S-substituted InN (P63mc, N-site dopant fraction 2.78%, dopant density 8.9×10²⁰ cm⁻³), neutral dopants in a periodic supercell, undoped r2SCAN lattice parameters, without SOC by r²SCAN (remark: not checked against measurements) → shift of the valence band edge on doping (aligned at the host's cores) -0.040 eV, spectral weight kept by the valence band edge 97 %, share of the valence band edge on S 0.8 %